Calculated properties

rev-vdW-DF2 predicts that the reaction Hf(CpH)Cl* → HfCl* + CpH* on Hf/N-terminated HfN(100) (remark: DFT didn't follow the whole path) has a breaking Hf-C bond distance at the TS of 3.53 Å, a transition-state imaginary-mode wavenumber with immobile slab atoms, sign dropped of 125 cm⁻¹, a net Bader charge of the adsorbate at the transition state of -1.11 e and a zero-point energy correction to the forward activation energy of -0.07 eV.
rev-vdW-DF2 gives the reaction Hf(cyclo[CCHCHCHCH])(N(CH3)2)3* → Hf(N(CH3)2)3* + cyclo[CCHCHCHCH]* on Si-terminated HfSi(210) (axes b < c < a) a breaking Hf-C bond distance at the TS of 2.62 Å, a transition-state imaginary-mode wavenumber with immobile slab atoms, sign dropped of 27 cm⁻¹, a net Bader charge of the adsorbate at the transition state of -1.31 e and a zero-point energy correction to the forward activation energy of -0.01 eV.